Q: What does LAK on r2SCAN geometries give for a Ga atom (bonded to 5 O; to 4 O without the defect; 2.45 Å from the defect) at interstitial H (charge -1; as a hydroxyl; nearest metals Ga at 2.4 Å, Ga at 2.4 Å, Zn at 2.6 Å, Zn at 3.1 Å and Zn at 3.1 Å) in amorphous InGaZnO4 (a-InGaZnO4) (remark: such values missed their lab check; a learned potential made the glass; metals trap two of the electrons, and in HSE06 such forms are almost never as stable as charge +1; includes a lasting rearrangement of the glass)?
A: The ⁷¹Ga quadrupole coupling C_Q (eQV_zz/h) is 21.2 MHz.